Simulation summary

compound  space group  theory  result
AuRb$_6$I$_2$Br$_3$  C2/m, No. 12  r2SCAN+rVV10  ΔE(VB1–VB2) 0.57 eV
Ir$_2$BaGeAs  I4mm, No. 107  r2SCAN  Ba 5d projected DOS at the Fermi level (states/eV per Ba atom) 0.55; Ir 5d projected DOS at the Fermi level (states/eV per Ir atom) 0.32; Ge 4s projected DOS at the Fermi level (states/eV per Ge atom) 0.025; Ge 4p projected DOS at the Fermi level (states/eV per Ge atom) 0.27; As 4s projected DOS at the Fermi level (states/eV per As atom) 0.026; As 4p projected DOS at the Fermi level (states/eV per As atom) 0.24